Calculated properties

Calculations on Ta4NiAl (I422) (on the lattice of Zr4NiAl) with r²SCAN+rVV10 yield a calculated band-gap energy of 0.0 eV.

With GW (G0W0@r²SCAN), we obtain for CsNa2CuS2 (I4/mmm) a calculated band-gap energy of 3.7 eV.

Calculations on PdCu4 (I4/m) (+2.25% axial strain along [001] at fixed cross-section) with HSE06 hybrid DFT yield a calculated band-gap energy of 0.0 eV.

Calculations on LiAgGa2S4 (I-42m) with HISS yield a calculated band-gap energy of 3.1 eV.

With DFT (PBEsol), we obtain for Na3VS3Se (R3m) a calculated band-gap energy of 1.8 eV.

Calculations on CsKPbF6 (P3m1) (-2% isotropic strain within the (0001) plane) with HSE06 hybrid DFT yield a calculated band-gap energy of 5.7 eV.

With HSE06+D3(BJ), we obtain for MgAl2F8 (C2/m) a calculated band-gap energy of 9.3 eV.

Calculations on Ag4Sn (C2/m) with TM yield a calculated band-gap energy of 0.0 eV.

Calculations on AlAs (P42/mnm) with RS-DDH yield a calculated band-gap energy of 2.0 eV. When AlAs (phase not stated) is measured, the band gap is 2.23 eV (4 K, indirect).

With B1WC, we obtain for Lu2CrO6 (I-42m) a calculated band-gap energy of 3.6 eV.

Calculations on B19 VPt (uniaxial strain ε = +1.5% along [001]) with HSE06 hybrid DFT yield a calculated band-gap energy of 0.0 eV.

With DFT (PBEsol), we obtain for PtRhCu2 (Fm-3m) a calculated band-gap energy of 0.0 eV.